DFT results

When SnSi2Ge in Cm is calculated with DFT-PBE, the ΔE_mix vs. R3m SnSi3 and R3m SnGe3 is 17.29 meV per atom.